First-principles data

crystal, system, method, iron 3d content of the orbital vacated by vertical electron removal [%], carbon 2p content of the orbital vacated by vertical electron removal [%], oxygen 2p content of the orbital vacated by vertical electron removal [%], root-mean-square orbital radius r_rms of the electron removed by vertical ionization [Å]
gaseous FeCpH(CO), name: carbonyl(cyclopentadienyl)hydridoiron, ωB97M-V//ωB97X-D3(BJ), 83, 11, 5, 1.2